DFT-PBE run on (11-20)-oriented CuPt-ordered InP0.5As0.5 surface in R3m, thickness t = 4.3 Å finished: ⟨dNN⟩ = 2.546 Å, film thickness (nucleus to nucleus) = 2.832 Å, smallest interatomic separation = 2.511 Å
DFT-PBEsol run on (100)-oriented Hf4N3 surface in I4/mmm, thickness t = 11.2 Å finished: ⟨dNN⟩ = 2.191 Å, film thickness (nucleus to nucleus) = 9.175 Å, smallest interatomic separation = 2.145 Å
DFT-PBE run on rhombohedral Sb in R-3m, (11-20) surface, 6.6 Å film finished: ⟨dNN⟩ = 2.806 Å, film thickness (nucleus to nucleus) = 4.103 Å, smallest interatomic separation = 2.700 Å
DFT-PBEsol run on Zr3CN2 in P-3m1, (10-10) surface, 8.5 Å film finished: ⟨dNN⟩ = 2.139 Å, film thickness (nucleus to nucleus) = 7.109 Å, smallest interatomic separation = 2.026 Å
DFT-PBE run on (010)-oriented FeCo surface in Cmmm, thickness t = 8.1 Å finished: ⟨dNN⟩ = 2.411 Å, film thickness (nucleus to nucleus) = 6.183 Å, smallest interatomic separation = 2.372 Å
DFT-PBEsol run on (100)-oriented ordered TiGe0.5Si1.5 surface in C2, thickness t = 8.4 Å finished: ⟨dNN⟩ = 2.534 Å, film thickness (nucleus to nucleus) = 6.455 Å, smallest interatomic separation = 2.489 Å
DFT-PBEsol run on (10-10)-oriented WN surface in P63mc, thickness t = 10.0 Å finished: ⟨dNN⟩ = 1.986 Å, film thickness (nucleus to nucleus) = 8.693 Å, smallest interatomic separation = 1.952 Å
DFT-PBEsol run on (0001)-oriented InGaO3 surface in R-3, thickness t = 9.4 Å finished: ⟨dNN⟩ = 1.986 Å, film thickness (nucleus to nucleus) = 7.196 Å, smallest interatomic separation = 1.907 Å
DFT-r2SCAN run on (11-20)-oriented Hf2TiCN2 surface in P3m1, thickness t = 4.7 Å finished: ⟨dNN⟩ = 2.114 Å, film thickness (nucleus to nucleus) = 3.169 Å, smallest interatomic separation = 2.065 Å
DFT-PBEsol run on (001)-oriented orthorhombic perovskite ScAlO3 surface, thickness t = 9.8 Å finished: ⟨dNN⟩ = 1.915 Å, film thickness (nucleus to nucleus) = 9.004 Å, smallest interatomic separation = 1.837 Å
DFT-PBE run on (100)-oriented ordered Ga0.5Al0.5As surface in C2, thickness t = 14.2 Å finished: ⟨dNN⟩ = 2.474 Å, film thickness (nucleus to nucleus) = 12.70 Å, smallest interatomic separation = 2.446 Å
r2SCAN+D3(BJ) run on HfS3 in P21/m, nanosheet, 2 ML finished: ⟨dNN⟩ = 2.322 Å, thickness between the outermost atoms = 14.76 Å, mean layer spacing = 8.902 Å